At the PET-OMAD-S (machine-learned potential) level, ordered Sc2Sn0.5Ge0.5Se (P2/m) shows a volume of 21.1 Å^3/atom. At the optB88-vdW level, Sn3Co2 (0001) (P63/mmc) (12.6 Å film) (remark: doubtful: it includes the strain energy of another functional's geometry) shows a surface energy per unit area of 0.80 J m-2. At the HSE06 level, fluorine substituting for oxygen (FO) (4-fold site) in ferroelectric orthorhombic hafnia (1 in 16) (remark: doubtful: it includes the strain energy of another functional's geometry) shows a ΔE_sub of 2.72 eV. According to HSE06, NiRhRu4 (11-20) (P3m1) (8.0 Å film) has a N(E) within ~0.2 eV of EF of 0.883 states/eV per atom.